Computed values

rVV10 predicts that rhombohedral AsSbSeTe$_{2}$ (#160) (remark: doubtful: the gap is so narrow that the bands may be crossed or inverted) has a calculated band gap of 0.1 eV.
r2SCAN meta-GGA gives monoclinic Ti$_{2}$SiMoC$_{4}$ (#12) a density of states within about 0.2 eV of the Fermi level of 0.293 states/eV per atom, a shear modulus (Hill average) of 189.0 GPa, a Young's modulus (Hill average) of 461.8 GPa, a Poisson's ratio (Hill average) of 0.222, a longitudinal speed of sound in a polycrystal of 9.633 km/s and a transverse speed of sound in a polycrystal of 5.760 km/s.
PET-OMat-S (machine-learned potential) gives cubic VCd$_{12}$ (#204) a formation energy of 0.1 eV/atom.
PET-OMat-S+D3(BJ) (machine-learned potential) gives rhombohedral NiNa$_{2}$Mn$_{2}$O$_{6}$ (#146) a shear modulus (Hill average) of 50.76 GPa, a Young's modulus (Hill average) of 129.8 GPa, a Poisson's ratio (Hill average) of 0.279, a longitudinal speed of sound in a polycrystal of 6.237 km/s, a transverse speed of sound in a polycrystal of 3.454 km/s and an elastic Debye temperature of 514.8 K.
HSEsol predicts that InN (F-43m) (+4.5% shear strain between [110] and [001]) has a calculated band gap of 0.4 eV. In experiments on unstrained InN (zincblende, F-43m), the band gap is 0.61 eV (direct).
HSE06 hybrid DFT gives NaLi3Nb4O12 (Im-3m) a formation energy of -2.6 eV/atom.
HSE06+D3(BJ) gives triclinic C$_{18}$H$_{8}$B$_{2}$N$_{4}$O$_{4}$ (#2) (at 1 GPa) a calculated smallest direct gap of 1.504 eV.
HSE06 hybrid DFT gives monoclinic Sr$_{2}$AuAsO$_{6}$ (#12) (+1.5% biaxial strain in the (010) plane) (remark: doubtful) a hole mass (harmonic mean over directions) of 3.217 m_e.